Calculations on a film of TiN(100) on Rb₂P₃(011), coincidence cell 2 with r²SCAN+rVV10 with HSE06 band edges (remark: this method failed a lab check: a barrier's change between two metals on one substrate) yield an n-type SBH of 0.716 eV and a p-type SBH of 0.641 eV. Calculations on a BaTe₃(101)/LaCuOS(101) stack with r²SCAN+rVV10 with HSE06 band edges yield a valence band offset (BaTe₃ relative to LaCuOS) of -0.414 eV and a conduction band offset (BaTe₃ relative to LaCuOS) of -1.89 eV.